Crystal	Space group	System	measured	Method	Result
Br₃CsK₂	I4/mmm	-	-	rev-vdW-DF2	lowest optical-branch frequency at the BZ center (negative for an imaginary mode) 23.86 1/cm
CSi₄Sn	Imm2	-	-	r²SCAN	lowest optical-branch frequency at the BZ center (negative for an imaginary mode) 81.54 1/cm
Ti3MoIr2	Cmmm	+1% biaxial strain in the (001) plane, other dimensions held	-	r²SCAN	lowest optical-branch frequency at the BZ center (negative for an imaginary mode) 107.4 1/cm
AlSbSiS	P3m1	-	-	PET-MAD-S 1.6+D3(BJ) (machine-learned potential)	lowest optical-branch frequency at the BZ center (negative for an imaginary mode) 80.02 1/cm; average κL at 300 K 26.53 W/m-K; κ_lat ⊥ c at 300 K 37.76 W/m-K; c-axis κ_lat at 300 K 4.058 W/m-K; average lattice thermal conductivity of the isotopically pure crystal at 300 K 27.46 W/m-K
BaCdLa₂O₅	Immm	on the lattice of BaMgLa2O5	-	r2SCAN+D3(BJ)-ATM	lowest optical-branch frequency at the BZ center (negative for an imaginary mode) -214.3 1/cm; mean electronic dielectric constant ε∞ 4.458; static refractive index n(0) averaged over directions 2.111
BeCuGaS₃	Cm	on the lattice of BeCuGaSe3	-	r²SCAN	lowest optical-branch frequency at the BZ center (negative for an imaginary mode) 37.13 1/cm
CoSiTi	P4/nmm	at 5 GPa	-	SevenNet-l3i5 (machine-learned potential)	lowest optical-branch frequency at the BZ center (negative for an imaginary mode) 138.9 1/cm
B₃N₂P	Imm2	-0.5% biaxial strain in the (100) plane	-	PBEsol	lowest optical-branch frequency at the BZ center (negative for an imaginary mode) 356.9 1/cm; average κL at 300 K 199.3 W/m-K; average lattice thermal conductivity of the isotopically pure crystal at 300 K 223.1 W/m-K
BiInSb2S6	R3m	-	-	r2SCAN+D3(BJ)	lowest optical-branch frequency at the BZ center (negative for an imaginary mode) 18.43 1/cm
MgGa₂O₄ (magnesium gallium oxide)	Cmcm	-	-	SG4	lowest optical-branch frequency at the BZ center (negative for an imaginary mode) 51.65 1/cm
ZnO (zinc monoxide)	-	+1% uniaxial strain along [1-100]	unstrained ZnO (P63mc): thermal conductivity = 54 W/(m K) (single crystal, along c, 300 K); unstrained ZnO (wurtzite, P63mc): thermal conductivity = 60 W/(m K) (300 K), thermal conductivity = 60 W/(m K) (in the basal plane)	PBEsol	lowest optical-branch frequency at the BZ center (negative for an imaginary mode) 88.37 1/cm; average κL at 300 K 45.86 W/m-K; κ_lat ⊥ c at 300 K 44.61 W/m-K; c-axis κ_lat at 300 K 48.38 W/m-K; average lattice thermal conductivity of the isotopically pure crystal at 300 K 50.72 W/m-K
BaFe₂O₆Sr	Fm3̄m	-	-	HSE12s	lowest optical-branch frequency at the BZ center (negative for an imaginary mode) 134.3 1/cm
Al₂B₂GaN₅	Cm	+1.8% shear strain between [001] and [010]	-	HSE06	lowest optical-branch frequency at the BZ center (negative for an imaginary mode) 183.0 1/cm
CoRu₃	C2/m	-	-	MACE-MPA-0 (machine-learned potential)	lowest optical-branch frequency at the BZ center (negative for an imaginary mode) 94.98 1/cm
BaO₈SSeSr	P3m1	-	-	PBEsol	lowest optical-branch frequency at the BZ center (negative for an imaginary mode) -64.30 1/cm; mean electronic dielectric constant ε∞ 2.601; static refractive index n(0) averaged over directions 1.613; birefringence (ne − no) -0.030
Au₅Cu	P4/mmm	-	-	PET-MAD-S 1.6 (machine-learned potential)	lowest optical-branch frequency at the BZ center (negative for an imaginary mode) 38.58 1/cm